InGa2AlAs4 (Pmm2) (+0.8% biaxial strain in the (001) plane) was studied in r²SCAN+D3(BJ), where its total energy per atom referenced to zero strain equals 1.029 meV per atom and its average in-plane stress (σ_xx + σ_yy)/2 (tensile > 0) equals 0.860 GPa.
gamma-GaSe (R3m) (+2.4% uniaxial strain along [1-100]) was studied in r²SCAN+D3(BJ), where its total energy per atom referenced to zero strain equals 4.060 meV per atom and its uniaxial stress (tension positive) equals 2.227 GPa.
theta-Al2O3 (C2/m) (+2.4% uniaxial strain along [100], other dimensions held) was studied in PET-OMAD-S (machine-learned potential), where its total energy per atom referenced to zero strain equals 4.469 meV per atom and its uniaxial stress (tension positive) equals 6.173 GPa.
Within PET-OMAD-S+D3(BJ) (machine-learned potential), Hf2GeN4 (I-42d) (+2.4% [001] uniaxial strain) is found to have a total energy per atom referenced to zero strain of 5.090 meV per atom and a uniaxial stress (tension positive) of 5.494 GPa.
Within DFT-PBEsol, ordered ZnS0.4Se0.2Te0.4 (R3m) (+1% [1-100] uniaxial strain) is found to have a total energy per atom referenced to zero strain of 0.545 meV per atom and a uniaxial stress (tension positive) of 0.755 GPa.
Within DFT-r2SCAN, CsKAg2ZrS4 (P2) (ε_biax = +2.4% in the (010) plane, all other strains zero) is found to have a total energy per atom referenced to zero strain of 5.542 meV per atom and an average in-plane stress (σ_xx + σ_yy)/2 (tensile > 0) of 1.217 GPa.
ordered W0.75Mo0.25S0.75Se1.25 (P3m1) (+2% biaxial strain parallel to (0001)) was studied in GFN1-xTB (tight binding) (remark: doubtful: it relaxed to a cell whose proportions differ from the given one's by over 8%), where its total energy per atom referenced to zero strain equals 8.850 meV per atom and its average in-plane stress (σ_xx + σ_yy)/2 (tensile > 0) equals 3.755 GPa.
Within DFT-r2SCAN, wurtzite ZnTe ([1-100], [11-20] shear strain component = +1.12%) is found to have a total energy per atom referenced to zero strain of 0.272 meV per atom and a shear stress τ of 0.276 GPa.
ordered Sc0.2In0.6Ga0.2N (R3m) (-2.25% biaxial strain parallel to (0001)) was studied in DFT-PBEsol, where its total energy per atom referenced to zero strain equals 13.33 meV per atom and its average in-plane stress (σ_xx + σ_yy)/2 (tensile > 0) equals -6.768 GPa.
Li2MgGeTe4 (I-4) (+1% biaxial strain in the (001) plane) was studied in CHGNet 0.3.0 (machine-learned potential), where its total energy per atom referenced to zero strain equals 0.203 meV per atom and its average in-plane stress (σ_xx + σ_yy)/2 (tensile > 0) equals 0.099 GPa.
SrCaPt3Zn (R3m) (+0.75% [1-100] uniaxial strain) was studied in MACE-MPA-0 (machine-learned potential), where its total energy per atom referenced to zero strain equals 0.433 meV per atom and its uniaxial stress (tension positive) equals 0.934 GPa.
Within rVV10, WSSe (P-6m2) ([1-100], [0001] shear strain component = +1.2%) is found to have a total energy per atom referenced to zero strain of 0.130 meV per atom and a shear stress τ of 0.174 GPa.